Simulation summary

1. FeCo2Ni (space group Cmme): DFT-r2SCAN number of 3d electrons per iron atom in filled states 6.7, centroid of the occupied Fe 3d PDOS (EF = 0) -3.17 eV, number of 3d electrons per cobalt atom in filled states 7.8, centroid of the occupied Co 3d PDOS (EF = 0) -2.80 eV, number of 3d electrons per nickel atom in filled states 8.8, centroid of the occupied Ni 3d PDOS (EF = 0) -2.42 eV
2. ScMg3Pd12 (space group P4/mmm): DFT-r2SCAN shear modulus 44.8 GPa, E 122 GPa, Poisson coefficient 0.36, mass per unit volume 9.45 g/cm^3, bulk modulus −V(∂P/∂V) 147 GPa, universal anisotropy factor AU 1.8
3. MgGa2VO6 (space group P1): r²SCAN+U effective DOS Nv (T = 300 K) 6.8e+20 per cm³, energy separation to the next valence band of the same spin 1.31 eV, ΔE to VB top of opposite spin 1.39 eV
4. Sc2Ti4Al3C3 (space group C2/c): DFT-r2SCAN unscreened plasma frequency 2.67 eV, root mean square (RMS) electron velocity on the Fermi surface 3.28 ×10⁵ m/s, resistivity–mean free path product (ρλ) 23.3 ×10⁻¹⁶ Ω m², ωp,min 1.59 eV, largest principal plasma frequency 3.16 eV, ρ0λ along the best axis 16.8 ×10⁻¹⁶ Ω m²
5. C12H14N10O (space group P-1): r²SCAN+rVV10 VB1–VB2 splitting 0.00 eV
6. Cu(VO)2(PO4)2 (space group P21/c): r²SCAN+U conduction-band effective mass 13.00 m₀
7. EuO (space group Fm-3m): DFT-r2SCAN unscreened free-carrier plasma energy ħω_p 1.28 eV, energy of the lowest plasmon mode 13.31 eV, solar absorptivity of the opaque material 68 %, luminous transmittance of a 10 nm thick film 65 %, ⟨ε2^inter⟩ (800–2500 nm) 11
8. C3H10I3NO3Pb (space group C2): r²SCAN shifted to the HSE06 gap+SOC calculated absorption onset relative to the band gap 0.06 eV, lowest photon energy with direct absorption coefficient α_dir ≥ 10 μm⁻¹ 2.36 eV, coefficient of direct absorption for 589 nm light 0.00 per μm, ideal solar cell efficiency η (thickness L = 0.5 μm, direct absorption) 15.6 %
9. In12Sn6Bi (space group R-3m): DFT-r2SCAN ε2^inter(0.5 eV) 209, ε2^inter(0.75 eV) 134, ε2^inter(1 eV) 81, ε2^inter(1.25 eV) 60, ε2^inter(1.5 eV) 45, ε2^inter(2 eV) 23
10. NaNiFeF6 (space group P-31c): r²SCAN+U shifted to the HSE06 gap ordinary refractive index at 589 nm 1.53, nc(589 nm) 1.48
11. Ca2IrSb2 (space group C2/m): r²SCAN+rVV10 ε2^inter(0.5 eV) 30, ε2^inter(0.75 eV) 21, ε2^inter(1 eV) 20, ε2^inter(1.25 eV) 14, ε2^inter(1.5 eV) 12, ε2^inter(2 eV) 10
12. Co5Pt6Cu (space group Cmmm): DFT-r2SCAN number of 3d electrons per cobalt atom in filled states 7.6, centroid of the occupied Co 3d PDOS (EF = 0) -2.80 eV, number of 5d electrons per platinum atom in filled states 9.0, centroid of the occupied Pt 5d PDOS (EF = 0) -3.68 eV, number of 3d electrons per copper atom in filled states 9.7, centroid of the occupied Cu 3d PDOS (EF = 0) -2.60 eV